r²SCAN+U gives ZnNiFeGaO5 [P3m1] a shear modulus of 45 GPa and a Young's modulus of 125 GPa. r2SCAN predicts that Lu3ScV4Ge4 [P4mm] has a shear modulus of 65 GPa and a Young's modulus of 158 GPa. r2SCAN predicts that HgNb2O6 [Pbcn] has a shear modulus of 38 GPa and a Young's modulus of 103 GPa. r2SCAN predicts that Th2CoNi9 [Immm] has a shear modulus of 64 GPa and a Young's modulus of 171 GPa. r2SCAN gives KLi4Ba3H11 [P2_12_12_1] a shear modulus of 30 GPa and a Young's modulus of 69 GPa. r2SCAN gives TiFe3Co4 [P4/mmm] a shear modulus of 110 GPa and a Young's modulus of 276 GPa. r2SCAN gives ScHf5Nb2Mn8Fe3 [P-6m2] a shear modulus of 76 GPa and a Young's modulus of 182 GPa. r²SCAN+U gives Y2FeMoO6 [P2_1/c] a shear modulus of 65 GPa and a Young's modulus of 172 GPa.